According to r²SCAN, Hf2SSeTe2 (No. 25) (at 1.5 GPa) has a longest Se bond length in the first coordination shell of 2.783 angstrom and a relative change in volume ΔV/V0 of -3.588 %.
According to HSE, LaSSe2Yb (No. 36) ([010] axis strained uniaxially by +2.25%) has a longest Se bond length in the first coordination shell of 2.956 angstrom and a mean transverse normal strain of -0.644 %.
According to r²SCAN, guanajuatite (Bi2Se3) ([010] axis strained uniaxially by -0.75%) has a longest Se bond length in the first coordination shell of 3.208 angstrom and a mean transverse normal strain of 0.346 %.
At the HSE level, FeSeO (P21/c) (+2.4% biaxial strain in the (100) plane) shows a longest Se bond length in the first coordination shell of 2.366 angstrom and an ε⊥ (normal to the (100) plane) of -0.886 %.
According to r²SCAN, Cu4GeHg2Se8Sn (No. 38) has a longest Se bond length in the first coordination shell of 2.708 angstrom.
At the r²SCAN level, GeS4Sc5Se (No. 12) (biaxial ε∥ = +2.4%, (010) plane) shows a longest Se bond length in the first coordination shell of 2.746 angstrom and an ε⊥ (normal to the (010) plane) of -0.730 %.
At the r²SCAN level, S3Se4Zn7 (No. 44) (biaxial ε∥ = -1%, (001) plane) shows a longest Se bond length in the first coordination shell of 2.443 angstrom and an ε⊥ (normal to the (001) plane) of 1.172 %.
At the r2SCAN+rVV10 level, α-SeSn (No. 62) ([001] axis strained uniaxially by -1.5%) shows a longest Se bond length in the first coordination shell of 2.783 angstrom and a mean transverse normal strain of 0.446 %.
At the HSE level, CdMgPb2Se6Sn2 (No. 5) (biaxial ε∥ = -1%, (010) plane) shows a longest Se bond length in the first coordination shell of 3.201 angstrom and an ε⊥ (normal to the (010) plane) of 0.807 %.
According to r²SCAN, Hg3Se2Te (No. 36) ([001] axis strained uniaxially by -2%) has a longest Se bond length in the first coordination shell of 2.689 angstrom and a mean transverse normal strain of 0.623 %.
At the r²SCAN level, HfTi3Se8 (C2/m) (at 1.5 GPa) shows a longest Se bond length in the first coordination shell of 2.670 angstrom and a relative change in volume ΔV/V0 of -2.348 %.
At the HSE level, Ag3KS2Se2Zr (No. 35) (biaxial ε∥ = +2%, (001) plane) shows a longest Se bond length in the first coordination shell of 2.776 angstrom and an ε⊥ (normal to the (001) plane) of -1.413 %.